Simulation summary

With binary-encounter-Bethe (BEB) theory on G0W0 levels//ωB97X-D3(BJ), we obtain for gaseous SeCl(NEt2) (name: chloro(diethylamido)selenium) (remark: not checked against measurements) an electron-impact total ionization cross section (TICS) at 10 eV of 0.373 Å², an electron-impact total ionization cross section (TICS) at 12 eV of 1.21 Å², an electron-impact total ionization cross section (TICS) at 15 eV of 3.71 Å², an electron-impact total ionization cross section (TICS) at 20 eV of 8.72 Å², an electron-impact total ionization cross section (TICS) at 30 eV of 15.8 Å² and an electron-impact total ionization cross section (TICS) at 50 eV of 21.2 Å².

With binary-encounter-Bethe (BEB) theory on G0W0 levels//ωB97X-D3(BJ), we obtain for gaseous CoCl2(NCMe) (name: (acetonitrile)dichlorocobalt) (remark: not checked against measurements) an electron-impact total ionization cross section (TICS) at 10 eV of 0.0101 Å², an electron-impact total ionization cross section (TICS) at 12 eV of 0.713 Å², an electron-impact total ionization cross section (TICS) at 15 eV of 2.56 Å², an electron-impact total ionization cross section (TICS) at 20 eV of 5.77 Å², an electron-impact total ionization cross section (TICS) at 30 eV of 10.7 Å² and an electron-impact total ionization cross section (TICS) at 50 eV of 15.0 Å².